DFT results

cubic Mg2RuH6 in Fm-3m was studied in r2SCAN, where its energy to give off H2 equals 0.85 eV per molecule and its mass that the first step gives off as H2 equals 1.29 %.

Within r2SCAN+rVV10, tetragonal Ca4As2S in I-42d is found to have a density of 3.35 g/cm³, an energy above competing phases of 11 meV/atom and a cohesive energy of 4.27 eV/atom.

hexagonal KLiBeH4 in P63 was studied in r2SCAN, where its volume equals 12.3 Å³/atom.

the orthorhombic AgSn2Te3(010) surface in Immm was studied in r2SCAN, where its surface energy equals 0.24 J/m2.

Within r2SCAN, AgHg2AlS4 in I-42m is found to have a mass that the first step gives off as S of 9.7 %.

rhombohedral FeAlO3 in R3c was studied in r2SCAN, where its net magnetic moment equals 0.00 μB/atom. When FeAlO3 (orthorhombic, Pna21) is measured, the saturation moment per atom is 0.08 μB (powder, approximate, spontaneous magnetization per Fe).

Within r2SCAN, the G-phase Ta6Co16Ge7(111) surface is found to have a surface energy of 2.29 J/m2.

hexagonal Zr2Fe3Si in P63/mmc was studied in r2SCAN+DMFT at 600 K with a fixed double counting, paramagnetic, where its paramagnet's gap by DMFT equals 0.0 eV and its lasting local moment by DMFT equals 0.95 μB.